1. YPdAu (space group Cmcm), (001) facet: r2SCAN meta-GGA surface energy 1.2 J/m2
2. Y$_{3}$CuO (space group Cmcm): r2SCAN meta-GGA volume 20 Å³/atom
3. V3Pd5 (space group Pbam): r2SCAN meta-GGA density 9.72 g/cm³, energy above competing phases 44 meV/atom, cohesive energy 4.57 eV/atom, states at Fermi level 0.91 per eV per atom
4. YAl$_{7}$N$_{8}$ (space group Cm), Mn substituting for Y: r2SCAN, against HSE06's band edges defect's donor level, below the conduction-band bottom 2.64 eV, defect's acceptor level, above the valence-band top 2.54 eV, defect's deepest level, from the nearer band edge 1.99 eV, peak of the defect's emission 1.84 eV, defect's classical barrier to capture 1.20 eV
5. Mg2GaPN4 (space group Pmn21): r2SCAN+rVV10 formation energy -1.0 eV/atom
6. CuHg$_{2}$BS$_{4}$ (space group Pmn2$_{1}$): r2SCAN meta-GGA volume 19 Å³/atom
7. NbW$_{3}$ (space group Fm-3m): r2SCAN meta-GGA shear modulus 127 GPa, Young's modulus 331 GPa
8. AlB2-type zirconium boride, interstitial He: r2SCAN meta-GGA binding energy of one added He atom -5.40 eV, volume that one added He atom takes up 5.9 Å³, change of the cell's net moment with one He atom added 0.00 μB
9. Nb$_{4}$FeP (space group I422), (321) facet: r2SCAN meta-GGA surface energy 2.5 J/m2
10. La$_{3}$Cu$_{9}$Al$_{2}$ (space group Immm): r2SCAN meta-GGA root-mean-square Fermi velocity 3.84 10⁵ m/s, plasma frequency along a 4.21 eV, plasma frequency along b 3.11 eV, plasma frequency along c 2.98 eV
11. Be$_{35}$Sn(CN$_{2}$)$_{36}$ (space group I-42m): r2SCAN meta-GGA volume 10 Å³/atom
12. YWN2 (space group Pnma), (101) surface: r2SCAN meta-GGA surface energy 2.1 J/m2
13. Zr$_{6}$Co$_{23}$ (space group Fm-3m): r2SCAN+rVV10 formation energy -0.2 eV/atom
14. Al$_{4}$SnC$_{4}$ (space group P6$_{3}$mc): r2SCAN meta-GGA volume 12 Å³/atom
15. BaSr$_{23}$Sn$_{4}$O$_{32}$ (space group Cmmm): r2SCANh volume 17 Å³/atom
16. stannite Cu$_{2}$ZnSiTe$_{4}$, (102) facet: r2SCAN meta-GGA surface energy 0.4 J/m2